Computed values

Compound	Symmetry	Method	Remark	Result
ZrBa2Se2S2	I4/mmm	r2SCAN+SOC	The undoped crystal's own electrons and holes change the coefficient by 10 μV/K or more up to 10¹⁸ per cm³ at 600 K and up to 10¹⁹ at 900 K, and the second set's often at heavier doping and lower temperature too. Those values, of which some even have their sign reversed, hang on the gap, and on giving electrons and holes the same relaxation time. r2SCAN usually makes a gap too narrow. HSE06 gives these bands a gap of 1.03 eV	intrinsic a-axis thermopower at 300 K -955 μV K⁻¹; intrinsic a-axis thermopower at 600 K -502 μV K⁻¹; intrinsic a-axis thermopower at 900 K -354 μV K⁻¹; Seebeck coefficient S_c of the undoped material at 300 K 1285 μV K⁻¹; Seebeck coefficient S_c of the undoped material at 600 K 823 μV K⁻¹; Seebeck coefficient S_c of the undoped material at 900 K 644 μV K⁻¹
SnAu2CaS4	I222	r2SCAN+SOC	-	intrinsic a-axis thermopower at 900 K -556 μV K⁻¹; Seebeck tensor component S_bb at 900 K without doping -49 μV K⁻¹; Seebeck coefficient S_c of the undoped material at 900 K 317 μV K⁻¹
Co2TaScSb2	Pmn2_1	r2SCAN+SOC	The undoped crystal's own electrons and holes change the coefficient by 10 μV/K or more up to 10¹⁹ per cm³ at 900 K, and the second set's often at heavier doping and lower temperature too. Those values hang on the gap, and on giving electrons and holes the same relaxation time. HSE06 gives these bands a gap of 1.21 eV	intrinsic a-axis thermopower at 600 K 336 μV K⁻¹; intrinsic a-axis thermopower at 900 K 131 μV K⁻¹; Seebeck tensor component S_bb at 600 K without doping -899 μV K⁻¹; Seebeck tensor component S_bb at 900 K without doping -548 μV K⁻¹; Seebeck coefficient S_c of the undoped material at 600 K -257 μV K⁻¹; Seebeck coefficient S_c of the undoped material at 900 K -323 μV K⁻¹
HgGeSe	P3m1	r2SCAN+SOC	The undoped crystal's own electrons and holes change the coefficient by 10 μV/K or more up to 10¹⁹ per cm³ at 300 K, up to 10²⁰ at 600 K and up to 10²⁰ at 900 K, and the second set's often at heavier doping and lower temperature too. Those values, of which some even have their sign reversed, hang on the gap, and on giving electrons and holes the same relaxation time. r2SCAN usually makes a gap too narrow. HSE06 gives these bands a gap of 0.20 eV	thermopower S (undoped, T = 300 K) -38 μV K⁻¹; thermopower S (undoped, T = 600 K) -42 μV K⁻¹; thermopower S (undoped, T = 900 K) -48 μV K⁻¹